DFT results

Within r2SCAN+rVV10, BaLa3Se4 [P63/mmc] is found to have an abs. cross section per particle volume (small sphere in water, 400–700 nm) of 18 μm²/μm³ and an abs. cross section per particle volume (small sphere in water, 700–1350 nm) of 29 μm²/μm³. Within r2SCAN meta-GGA, Ti8Sn2C3N3 [P-3m1] is found to have an abs. cross section per particle volume (small sphere in water, 400–700 nm) of 16 μm²/μm³ and an abs. cross section per particle volume (small sphere in water, 700–1350 nm) of 4.4 μm²/μm³. La8RhAg2 [C2/m, #12] was studied in r2SCAN meta-GGA, where its abs. cross section per particle volume (small sphere in water, 400–700 nm) equals 20 μm²/μm³ and its abs. cross section per particle volume (small sphere in water, 700–1350 nm) equals 4.3 μm²/μm³. Within r2SCAN meta-GGA, MgNiRh2 [P4/mmm, #123] is found to have an abs. cross section per particle volume (small sphere in water, 400–700 nm) of 15 μm²/μm³ and an abs. cross section per particle volume (small sphere in water, 700–1350 nm) of 3.0 μm²/μm³. Within r2SCAN meta-GGA, Hf2Ru5B2As [P4/mbm, #127] is found to have an abs. cross section per particle volume (small sphere in water, 400–700 nm) of 7.6 μm²/μm³ and an abs. cross section per particle volume (small sphere in water, 700–1350 nm) of 3.4 μm²/μm³. Within r2SCAN meta-GGA, Mg2Au8Sn [Immm] is found to have an abs. cross section per particle volume (small sphere in water, 400–700 nm) of 19 μm²/μm³ and an abs. cross section per particle volume (small sphere in water, 700–1350 nm) of 3.1 μm²/μm³. Within r2SCAN meta-GGA, LaYRh2Ge4 [Immm] is found to have an abs. cross section per particle volume (small sphere in water, 400–700 nm) of 14 μm²/μm³ and an abs. cross section per particle volume (small sphere in water, 700–1350 nm) of 6.7 μm²/μm³. Within r2SCAN meta-GGA, Y2NbIr3 [P6_3/mmc, #194] is found to have an abs. cross section per particle volume (small sphere in water, 400–700 nm) of 12 μm²/μm³ and an abs. cross section per particle volume (small sphere in water, 700–1350 nm) of 4.9 μm²/μm³. Sr3Ca4Au4 [Immm] was studied in r2SCAN meta-GGA, where its abs. cross section per particle volume (small sphere in water, 400–700 nm) equals 55 μm²/μm³ and its abs. cross section per particle volume (small sphere in water, 700–1350 nm) equals 6.0 μm²/μm³. Within r2SCAN meta-GGA, La2PtGa7 [P4mm, #99] is found to have an abs. cross section per particle volume (small sphere in water, 400–700 nm) of 12 μm²/μm³ and an abs. cross section per particle volume (small sphere in water, 700–1350 nm) of 4.3 μm²/μm³. Sr3Ag2Ge4 [C2/m, #12] was studied in r2SCAN meta-GGA, where its abs. cross section per particle volume (small sphere in water, 400–700 nm) equals 15 μm²/μm³ and its abs. cross section per particle volume (small sphere in water, 700–1350 nm) equals 6.7 μm²/μm³. Sc6RhIn5 [Cmmm] was studied in r2SCAN meta-GGA, where its abs. cross section per particle volume (small sphere in water, 400–700 nm) equals 15 μm²/μm³ and its abs. cross section per particle volume (small sphere in water, 700–1350 nm) equals 5.2 μm²/μm³. YAg3Zn8 [P3m1, #156] was studied in r2SCAN meta-GGA, where its abs. cross section per particle volume (small sphere in water, 400–700 nm) equals 14 μm²/μm³ and its abs. cross section per particle volume (small sphere in water, 700–1350 nm) equals 3.5 μm²/μm³. Within r2SCAN meta-GGA, Zr2VPd [P4/mmm] is found to have an abs. cross section per particle volume (small sphere in water, 400–700 nm) of 14 μm²/μm³ and an abs. cross section per particle volume (small sphere in water, 700–1350 nm) of 4.5 μm²/μm³. FePd3 [P63/mmc] was studied in r2SCAN meta-GGA, where its abs. cross section per particle volume (small sphere in water, 400–700 nm) equals 12 μm²/μm³ and its abs. cross section per particle volume (small sphere in water, 700–1350 nm) equals 3.5 μm²/μm³. SrAgSi [P-6m2, #187] was studied in r2SCAN meta-GGA, where its abs. cross section per particle volume (small sphere in water, 400–700 nm) equals 38 μm²/μm³ and its abs. cross section per particle volume (small sphere in water, 700–1350 nm) equals 7.0 μm²/μm³.